Computed values

| Compound | Symmetry | Case | Theory | Remark | Result |
|---|---|---|---|---|---|
| hydroxylated monoclinic ZrO2(-111), with 4.5 bridging OH per nm² | - | reaction BuPO3H2 → O2P(OH)Bu* + H* (by O-H scission; BuPO3H2 = butylphosphonic acid), 1.33 nm² cell | r2SCAN+rVV10 | - | qB(reacting Zr, TS) from Bader charge analysis 2.72 e; qB(reacting H, TS) from Bader charge analysis 0.66 e |
| gaseous PbCl4 | - | name: lead tetrachloride | ωB97M-V without VV10//ωB97X-D3(BJ) | not checked against measurements | isotropic static electronic polarizability 15.5 Å³ |
| the gas-phase dissociative ionization e⁻ + GaCl3(py) → GaCl2(py)⁺ + Cl + 2 e⁻ | - | py: pyridine | r2SCAN-D4//ωB97X-D3(BJ) | not checked against measurements | 0 K thermochemical limit for the reaction 10.57 eV |
| amorphous Ga-Zn-O with Ga:Zn = 1:2 | - | Zn atom (neighbours O at 1.93, 1.93, 2.02 and 2.06 Å; nearest metal Ga at 2.85 Å; 5.6 Å from the defect) at an O vacancy (charge +1; the missing O was bonded to 1 Ga and 3 Zn; nearest metals Ga at 1.6 Å, Zn at 2.3 Å, Zn at 2.4 Å, Zn at 2.5 Å and Ga at 3.5 Å) | HSE06 on r2SCAN geometries | a learned potential made the glass; this form is never the stable one in HSE06 | s contribution to the local spin moment in the PAW sphere 0.002 electrons; p-electron spin moment of the atom within its PAW sphere 0.002 electrons; d-projected spin population within the atomic PAW sphere 0.001 electrons |
| gaseous Ga(iPr-amd)3 | - | iPr-amd: N,N'-diisopropylacetamidinato | PBE0-D3(BJ) | - | dipole moment 0.15 D; highest occupied molecular orbital (HOMO) energy -5.29 eV; calculated E_gap (HOMO-LUMO) 5.05 eV; ZPE 1931.1 kJ/mol; S⦵(298 K) 959 J/(mol K); ω of the strongest IR band (harmonic) 1608 cm^-1 |
| bare Ru(0001) surface | - | surface Ru atom (bonded to 9 Ru, and to O of the adsorbate; level with the adsorbate-free surface's top heavy atom) beside intact adsorbed MeCHO, surface concentration Γ = 0.99 nm⁻² | PBEsol ΔSCF on r2SCAN+rVV10 geometries | at best metastable, as a reacted form is lower | binding energy Eb of the ruthenium 3d5/2 level with respect to the Fermi energy after calibration to one experimental line 279.84 eV; Ru 3d5/2 CLS relative to the substrate component -0.15 eV |
| gas-phase dissociation GaMe2(CH2tBu) → GaMe(CH2tBu) + CH3 | - | - | PBE0-D3(BJ)//ωB97X-D3(BJ) | not checked against measurements | bond dissociation energy D_0 3.09 eV |
| gaseous SiF4(py) | - | name: tetrafluoro(pyridine)silicon | r2SCAN-D4//ωB97X-D3(BJ) | not checked against measurements | vertical IP 10.45 eV; AIE (cation is a loosely bound fragment complex) 9.10 eV; E(neutral) − E(anion) with both at the neutral equilibrium geometry 0.38 eV; adiabatic electron affinity EA_ad 1.07 eV; vertical detachment energy (VDE) of the anion 1.81 eV |
| Cl_O in a-In2O3 | - | site: O, original coordination: 4 In (2.05, 2.11, 2.20, 2.23 Å) | DD-PBE0 | a learned potential made the glass; not checked against measurements; one site in one model; the ion has left its site, so it's more like an interstitial near a neutral vacancy | Ec − ε(-/+) -0.71 eV |
| Br_Rh defect 1.8 Å below the Rh(100) surface | - | Br does not stay on-site when relaxed | rev-vdW-DF2 | this method missed its lab check on pure metals; metastable, as the impurity lies over 1 eV lower away from the site | substitution energy of Br for Rh (Br referenced to gas-phase HBr minus ½ H2, Rh to solid Rh) 2.46 eV; ΔE_seg (this site minus the equivalent site at 3.7 Å depth) -0.55 eV |
| gas-phase dissociation SiH2Me⁺ → SiH2⁺ + CH3 | - | - | ωB97M-V//ωB97X-D3(BJ) | not checked against measurements | fragmentation energy at 0 K 4.51 eV |
| ScRuSi | Pnma | - | r2SCAN meta-GGA | not checked against measurements | Sharvin conductance per unit area through the (111) plane 0.608 ×10¹⁵ S/m²; orientation-averaged ballistic conductance per unit area 0.552 ×10¹⁵ S/m² |
| tetragonal ZrO2 in P42/nmc with La at 6.25% and Si at 3.12% of the cation sites and O vacancies at 1.56% of the O sites for charge neutrality | - | fully relaxed, single Zr29La2SiO63 SQS | r2SCAN+rVV10 | not checked against measurements | Hill-averaged bulk modulus 199 GPa; isotropic aggregate shear modulus, (GV + GR)/2 63 GPa |
| sinoite (Si2N2O) | - | copper atom occupying a silicon lattice site (Cu_{Si}), charge +1, spin 2, about C1 symmetry, nucleus: N with 2 Si at 1.74 to 1.75 Å and 1 Cu at 1.88 Å, 1.88 Å from the atom with the most spin | PBEsol on HSE06 geometries | - | isotropic part of the nitrogen-14 hyperfine tensor 8.61 MHz; axial part b of the ¹⁴N hyperfine interaction (A∥ = a_iso + 2b) 4.08 MHz; CQ(¹⁴N) 1.59 MHz; Voronoi spin population of the atom 0.550 electrons |
| aqueous half-reaction [Fe(CN)4(H2O)2]⁻ + e⁻ ⇌ [Fe(CN)4(H2O)2]²⁻ | - | ligand, in any protonation state: cyanide | LC-ωPBE-D3(BJ)/SMD//B3LYP-D4 with no outer waters and a literature proton hydration energy | the same calculation in ωB97M-V/SMD missed its lab check; the method's mean absolute error on like measurements is 0.44 V; a species may have a lower form | E° vs SHE 0.23 V |
| K–Ag pair (neutral atoms, isolated) | - | lowest unrestricted SCF solution located | scalar-relativistic PBE0 | unlike r2SCAN's | number of unpaired electrons (nα − nβ) at r = 0.4 Å 2; number of unpaired electrons (nα − nβ) at r = 0.45 Å 2 |